- TaICl3 (space group Immm): r2SCAN+rVV10 E_f -1.36 eV atom⁻¹
- SrGeBr4 (space group P2/m, No. 10): r2SCAN+rVV10 calculated density 4.05 g cm⁻³, formation energy with respect to competing phases 56 meV per atom, cohesive energy E_c 3.43 eV atom⁻¹
- AgKO2 (space group Cmcm, No. 63): r2SCAN meta-GGA calculated band-gap energy 1.32 eV
- Zn2IrRu (space group P4/mmm, No. 123): r2SCAN meta-GGA elastic shear modulus 50 GPa, Young's modulus E 138 GPa
- Gd2AlGe2 (space group P4/mbm): r2SCAN meta-GGA calculated density 7.49 g cm⁻³, formation energy with respect to competing phases 23 meV per atom, cohesive energy E_c 4.65 eV atom⁻¹, density of states at the Fermi level 0.34 per eV per atom
- BaTe2 (space group I4/mcm): rev-vdW-DF2 magnetic moment per atom 0.00 μB/atom
- Ni5Ga3Ge2 (space group Cmcm): r2SCAN meta-GGA calculated density 8.42 g cm⁻³, formation energy with respect to competing phases 3 meV per atom, cohesive energy E_c 4.30 eV atom⁻¹, density of states at the Fermi level 0.36 per eV per atom
- Be3HCl5 (space group Cc, No. 9): r2SCAN+rVV10 calculated density 1.80 g cm⁻³, formation energy with respect to competing phases 68 meV per atom, cohesive energy E_c 3.65 eV atom⁻¹
- Sc2NaI6 (space group P312, No. 149): r2SCAN+rVV10 magnetic moment per atom 0.00 μB/atom
- Al3InSe6 (space group Pc, No. 7): r2SCAN meta-GGA E_f -0.93 eV atom⁻¹
- Mn2Mg2CsAs3 (space group P4mm, No. 99): r2SCAN+rVV10 highest magnetic moment on any atom 4.06 Bohr magnetons, saturation magnetisation μ_0M_s 0.00 T, energy advantage of parallel spin alignment over the best alternative arrangement -346 meV per magnetic atom
- Cs2OHCl (space group P21/m, No. 11): r2SCAN+rVV10 magnetic moment per atom 0.00 μB/atom
- IrMgBiNaO6 (space group R3, No. 146): r2SCAN meta-GGA energy advantage of parallel spin alignment over the best alternative arrangement -99 meV per magnetic atom
- Nb3Ni4Sb4 (space group Pmm2), no spin: r2SCAN meta-GGA E_f -0.27 eV atom⁻¹
- Zn2Ru2PrB (space group P4/mmm, No. 123): GGA-PBE atomic volume 16.4 Å³ per atom
- KCaCl3 (space group Pnma): r2SCAN meta-GGA calculated density 2.16 g cm⁻³, formation energy with respect to competing phases -14 meV per atom, cohesive energy E_c 3.94 eV atom⁻¹; vs expt.: density = 2.155 g/cm³ (chlorocalcite, X-ray cell)
- TaGeAs (space group P4/nmm, No. 129): r2SCAN meta-GGA compression modulus 158 GPa
- PdSi2Se5 (space group Pm, No. 6): optB86b-vdW atomic volume 24.7 Å³ per atom
- BaMnF4 (barium manganese tetrafluoride) (space group Cmc21, No. 36): r2SCANh band gap calculated with the r2SCANh hybrid functional 4.71 eV, minimum direct gap minus fundamental gap from r2SCANh 0.01 eV
- Sc6Be16Si7 (space group Fm-3m): r2SCAN meta-GGA magnetic moment per atom 0.00 μB/atom
- Ga3Ca4 (space group P4/mmm, No. 123), element: Li: the filling of voids (a learned potential's choice of filling) lithium atoms accommodated per host formula unit 1
- Cu2SrO2 (space group I41/amd, No. 141), gap: HSE06, wavelength: 589, thickness: 500: r2SCAN with independent particles and HSE06's gap, where absorption reaches 1 per μm photon energy at which the absorption coefficient reaches 1 μm⁻¹ 3.20 eV
- AgSrPoF (space group P4/nmm, No. 129): HSE06 hybrid DFT calculated band-gap energy 1.36 eV
- Sc2EuO4 (space group Cmcm, No. 63): r2SCAN meta-GGA atomic volume 12.4 Å³ per atom
- RuOClF2 (space group P42/mnm): r2SCAN+rVV10 E_f -1.34 eV atom⁻¹
- VCrSr2O6 (space group Fm-3m, No. 225): r2SCAN+U magnetic moment per atom 0.00 μB/atom
- RhSr3Te2 (space group P-3m1, No. 164): the learned potential PET-MAD, at its own relaxed structure and not DFT's MLIP-optimized volume 34.23 Å³ per atom, ΔE_f (MLIP-only relaxation) -1.158 eV atom⁻¹, ΔE_hull from MLFF-only structural relaxation 319 meV per atom
- TaCoBa2Se6 (space group P-3m1, No. 164): r2SCAN meta-GGA calculated density 6.40 g cm⁻³, formation energy with respect to competing phases 24 meV per atom, cohesive energy E_c 4.53 eV atom⁻¹
- Co4UB4 (space group P42/nmc, No. 137): r2SCAN meta-GGA magnetic moment per atom 0.00 μB/atom
- TcZrB4 (space group Cmmm, No. 65): r2SCAN meta-GGA atomic volume 9.6 Å³ per atom
- MgZn3Se4 (space group I-42m): an optimally tuned hybrid (PBE-based, with a spin-orbit correction) calculated E_g,dir − E_g,fund (OT hybrid functional) 0.00 eV
- Na2H2S3O10F2 (space group P21212, No. 18): r2SCAN meta-GGA r2SCAN electronic dielectric constant 2.01